Calculated properties

According to r²SCAN, InMo3Te3 (space group P63/m) has a calculated density of 7.10 g/cc, an energy relative to the most stable decomposition products of -4 meV atom⁻¹ and a cohesion energy of 4.02 eV atom⁻¹.
At the r²SCAN level, CdAlSbTe (space group R3m) shows a calculated density of 5.04 g/cc and a cohesion energy of 2.77 eV atom⁻¹.